Calculated properties

| Formula | Space group | Case | Theory | Remark | Result |
|---|---|---|---|---|---|
| α-Zr (0001) surface | - | 12.9-Å-thick slab | PBE | - | N(E) within ~0.2 eV of EF 1.282 states/eV per atom |
| Mo2GeSi3 (010) surface | Amm2 | 9.1-Å-thick slab | PBE | - | N(E) within ~0.2 eV of EF 0.474 states/eV per atom |
| tungsten silicide WSi2 | - | (110) thin film, thickness ≈ 11 Å, Ta substituted for the outermost W | PBE | - | N(E) within ~0.2 eV of EF 0.534 states/eV per atom |
| α-Bi2Pd (001) surface | C2/m | 11.2-Å-thick slab | r²SCAN | - | N(E) within ~0.2 eV of EF 0.477 states/eV per atom |
| FeB-type TiSi (010) surface | - | 5.4-Å-thick slab | PBEsol | - | N(E) within ~0.2 eV of EF 0.622 states/eV per atom |
| HfSeTe | P3m1 | - | vdW-DF-cx | - | N(E) within ~0.2 eV of EF 0.200 states/eV per atom; average Fermi velocity 4.108 10⁵ m/s |
| CrB-type VB (001) surface | - | 5.9-Å-thick slab | PBE | - | N(E) within ~0.2 eV of EF 0.501 states/eV per atom |
| Co2Pd | - | (110) film, about 7 Å thick ({100} on the underlying cubic axes), with Ir for the outermost Pd | PBE | - | N(E) within ~0.2 eV of EF 1.241 states/eV per atom; spin polarisation near the Fermi level -54.00 %; highest spin moment of any atom 1.888 μ_B |
| Rh (001) surface | - | 5.7-Å-thick slab | LDA | - | N(E) within ~0.2 eV of EF 1.587 states/eV per atom |
| Mo (110) surface | - | 8.9-Å-thick slab | PBEsol | - | N(E) within ~0.2 eV of EF 0.956 states/eV per atom |
| HfWN2 | P-6m2 | (11-20) surface, 8.9 Å film | PBE | - | N(E) within ~0.2 eV of EF 0.525 states/eV per atom |
| TiRu2Al | P4/mmm | (110) surface, 4.3 Å film | PBE | doubtful | N(E) within ~0.2 eV of EF 1.243 states/eV per atom |
| GeSiC | P3m1 | - | PBEsol | - | N(E) within ~0.2 eV of EF 0.184 states/eV per atom |
| Fe2SeTe (100) surface | Pmmn | 7.8-Å-thick slab | LDA | - | N(E) within ~0.2 eV of EF 1.068 states/eV per atom; spin polarisation near the Fermi level -36.30 %; highest spin moment of any atom 1.061 μ_B |
| Fe2Ni3 intermetallic | C2/m | (100) face, 7.2-Å-thick slab | PBEsol | - | N(E) within ~0.2 eV of EF 1.057 states/eV per atom; spin polarisation near the Fermi level -66.76 %; highest spin moment of any atom 2.879 μ_B |
| ruthenium phosphide Ru2P | Fm-3m | (111) face, 12.7-Å-thick slab | r²SCAN | - | N(E) within ~0.2 eV of EF 1.222 states/eV per atom |